MoSi3C4 (#42), chemically ordered, Aem2; MACE-MPA-0 (machine-learned potential); heat of formation 0.14 eV atom⁻¹
HgCd2SSe2 (#164); r²SCAN+rVV10; heat of formation -0.49 eV atom⁻¹
AuCuRb2I6 (#139); GGA-PBEsol; heat of formation -0.85 eV atom⁻¹
HgZn3S4 (#25); HSE; heat of formation -0.75 eV atom⁻¹
Rh5V4Nb (#123); MACE-MPA-0 (machine-learned potential); heat of formation -0.38 eV atom⁻¹
Li3Na2RbP2 (#166); PET-OMAD-S (machine-learned potential); heat of formation -0.42 eV atom⁻¹
Rb3K3H4Br2 (#5); PET-MAD-S 1.6 (machine-learned potential); heat of formation -0.84 eV atom⁻¹
In4SbAs3Sn4S4 (#160); DFT-LDA (remark: doubtful: it includes the strain energy of another functional's geometry); heat of formation -0.27 eV atom⁻¹
Ga2ZnGeO6 (#164); r²SCAN+D3(BJ); heat of formation -1.81 eV atom⁻¹
PtNa2S2 (#71); SCAN (remark: doubtful: it includes the strain energy of another functional's geometry); heat of formation -1.06 eV atom⁻¹
Rb2SeCl4Br2 (#139); r²SCAN; heat of formation -1.26 eV atom⁻¹
NiRh4Hf3 (#123); DFT-LDA (remark: doubtful: it includes the strain energy of another functional's geometry); heat of formation -0.69 eV atom⁻¹
Cu4ZrSnTe6 (Cm); MACE-MPA-0 (machine-learned potential); heat of formation -0.23 eV atom⁻¹
AlAg2ZnBa4 (#8); GGA-PBEsol; heat of formation -0.18 eV atom⁻¹
Ti2N2O (#164); r²SCAN; heat of formation -1.95 eV atom⁻¹
LaRhPtSi2 (P4/nmm); DFT-LDA (remark: doubtful: it includes the strain energy of another functional's geometry); heat of formation -1.15 eV atom⁻¹
MnBiCu2Se4 (#121); AM05 (remark: doubtful: it includes the strain energy of another functional's geometry); heat of formation -0.20 eV atom⁻¹
Cs2SnClBr5 (I4mm); GGA-PBEsol; heat of formation -1.46 eV atom⁻¹
Pt2BaAs (#122); PET-MAD-S 1.6 (machine-learned potential) (remark: doubtful); heat of formation -0.94 eV atom⁻¹
V3Ti2N5 (#187); r²SCAN (remark: doubtful); heat of formation -1.46 eV atom⁻¹
Ga7MgCaSr (#115); r²SCAN; heat of formation -0.45 eV atom⁻¹
Ge7Si4C3 (#160); GGA-PBEsol; heat of formation 0.41 eV atom⁻¹
CaAuBi (P63/mmc); GGA-PBEsol; heat of formation -0.58 eV atom⁻¹
CuIrWNb (#25); RPA@r²SCAN; heat of formation -0.11 eV atom⁻¹